crystal; case; method; remark; Cu 2p3/2 BE (vs. EF, one-point calibration to experiment) [eV]; Cu 2p3/2 CLS relative to the substrate component [eV]
bare (100)-oriented copper surface; "surface Cu atom (bonded to 8 Cu, and to F of the adsorbate; 0.1 Å above the adsorbate-free surface's top heavy atom; one of 4 alike) beside reacted XeF2 (split into Xe (on Cu) and 2 × F (on Cu)), θ = 0.99 nm⁻²"; RPBE ΔSCF on r²SCAN+rVV10 geometries; "its lab check passed, but had no case like this; other products may be lower"; 932.18; -0.63